DFT results

DFT-r2SCAN predicts that the Ru–vacancy pair moving on the Nb sublattice in bcc niobium metal (path: the lowest for long-range travel) (remark: a loosely converged saddle; an unconfirmed saddle; the same calculation in PBEsol missed its lab check) has a lowest principal value of the saddle's elastic dipole less the ground state's orientation average (positive if it expands the crystal) of -3.2 eV, a middle principal value of the saddle's elastic dipole less the ground state's orientation average (positive if it expands the crystal) of 2.5 eV and a highest principal value of the saddle's elastic dipole less the ground state's orientation average (positive if it expands the crystal) of 2.5 eV.
DFT-r2SCAN predicts that the Si–vacancy pair moving on the B sublattice in cubic boron monoarsenide (path: the lowest for long-range travel, charge -2) (remark: not checked against measurements) has a lowest principal value of the saddle's elastic dipole less the ground state's orientation average (positive if it expands the crystal) of -4.6 eV, a middle principal value of the saddle's elastic dipole less the ground state's orientation average (positive if it expands the crystal) of 1.2 eV and a highest principal value of the saddle's elastic dipole less the ground state's orientation average (positive if it expands the crystal) of 10.2 eV.